Computed values

Q: What does SevenNet-l3i5 (machine-learned potential) give for ordered HfSn0.25Ge0.25Si0.5O4 [P-4m2]?
A: The compression modulus is 201 GPa.

Q: What does GGA-PBEsol give for GeSnO4 [C2]?
A: The ρ is 3.797 g/cm^3, the ⟨dNN⟩ is 1.835 angstrom, the cell length a is 9.141 angstrom, the b-axis length is 5.312 angstrom, the c lattice constant is 9.201 angstrom and the β angle of the conventional unit cell is 91.42 deg.

Task: estimate the GGA-PBEsol result for a (010)-oriented surface of LiC [Immm] (thickness t = 7.2 Å).
Answer: ⟨dNN⟩ 1.731 angstrom, film thickness measured between the outermost atomic centers 5.928 angstrom and min. internuclear distance 1.259 angstrom

Task: estimate the GGA-PBEsol result for a (100)-oriented surface of D023 ZrAl3 [I4/mmm] (thickness t = 8.0 Å).
Answer: N(E) within ~0.2 eV of EF 0.517 states/eV per atom

Q: What does GGA-PBEsol give for C(N) (site 2 of 6) in GaAl2N3 [P3m1] (4.17% C doping)?
A: The cell length a is 3.139 angstrom, the c lattice constant is 15.26 angstrom, the mean dopant–neighbour distance over the 4 closest atoms is 1.955 angstrom and the volume change per atom is 0.775 %.

Q: What does GGA-PBEsol give for TiSiO4 [Pmc21] (remark: doubtful)?
A: The average electron effective mass is 2.20 m₀.

Task: estimate the WC result for AlGaO3 [R-3] (remark: doubtful: it includes the strain energy of another functional's geometry).
Answer: E_form -2.50 eV atom⁻¹

Q: What does r²SCAN give for the (010) surface of MoGeO4 [Cmmm] (13.4 Å film) (remark: not the ground state; doubtful: it includes the strain energy of another functional's geometry)?
A: The E_surf is 0.96 J m⁻².

Task: estimate the rev-vdW-DF2 result for MoSeTe [P-6m2].
Answer: calculated largest energy gap near the Fermi level 0.563 eV and calculated E_LUMO − E_HOMO 0.563 eV

Task: estimate the GGA-PBE result for neutral V(W) in a sheet of WSe2 (selenium-rich, 36 atoms/cell).
Answer: formation enthalpy 3.58 eV

Task: estimate the MACE-MPA-0+D3(BJ) (machine-learned potential) result for HfZr2TiSO7 [C2].
Answer: E_form -3.13 eV atom⁻¹

Task: estimate the MACE-MPA-0 (machine-learned potential) result for a two-dimensional (2D) nanosheet of NbMoO4 (remark: doubtful: the cell and its end members may not have kept one structure).
Answer: ΔE_mix vs. isostructural 2D MoO2 and 2D NbO2 18.34 meV/atom

Task: estimate the r²SCAN result for a (11-20)-oriented surface of ordered SnSi1.5Ge1.5C [R3m] (thickness t = 3.7 Å).
Answer: E_surf 0.53 J m⁻²

Task: estimate the DFT-LDA result for Sn(Mg) in ilmenite-type MgSiO3 (substituted fraction x = 1/14).
Answer: cell length a 4.731 angstrom, c lattice constant 13.59 angstrom, mean dopant–neighbour distance over the 6 closest atoms 2.313 angstrom and volume change per atom 2.557 %

Task: estimate the r²SCAN result for a (010)-oriented surface of W2MoGe2Si4 [Imm2] (thickness t = 19.6 Å).
Answer: N(E) within ~0.2 eV of EF 0.380 states/eV per atom

Q: What does GGA-PBE give for neutral As(P) (site 2 of 3) in ordered Ta0.5Nb0.5As0.25P0.75 [Cm] (24-atom supercell, elemental reference states)?
A: The formation enthalpy is 0.86 eV.

Task: estimate the GGA-PBE result for Ba(Y) in YAlO3 [R-3c] (12.5% Ba doping) (remark: doubtful: the moment doesn't fit the electron count, so bands are partly filled on this k-mesh).
Answer: calculated largest energy gap near the Fermi level 4.864 eV and calculated E_LUMO − E_HOMO 0.000 eV

Task: estimate the RPBE result for ZnO (remark: doubtful: it includes the strain energy of another functional's geometry).
Answer: E_form -1.32 eV atom⁻¹
In the lab, it shows a formation enthalpy of -348.28 kJ/mol (298.15 K).

Task: estimate the GGA-PBEsol result for Li(Ag) in Ag (12.5% Li doping).
Answer: N(E) within ~0.4 eV of EF 0.295 states/eV per atom

Task: estimate the MACE-MPA-0 (machine-learned potential) result for PtNi6 [C2/m].
Answer: E_form -0.01 eV atom⁻¹

Task: estimate the GGA-PBE result for a (100)-oriented surface of HfZrCN [Pmn21] (thickness t = 9.7 Å).
Answer: E_surf 2.69 J m⁻²

Task: estimate the GGA-PBEsol result for N substituting for O in 2H-CuGaO2 [P63/mmc] (1 in 16) (remark: doubtful).
Answer: total spin magnetic moment of the cell 1 Bohr magnetons

Task: estimate the r²SCAN result for La(Sr) in SrPd2As2 [I4/mmm] (substituted fraction x = 1/5).
Answer: ΔE_sub -0.75 eV

Q: What does GGA-PBEsol give for Sb(Sn) in ordered Si0.5Ge0.25Sn0.25 [P-6m2] (substituted fraction x = 1/8)?
A: The ΔE_sub is 0.43 eV.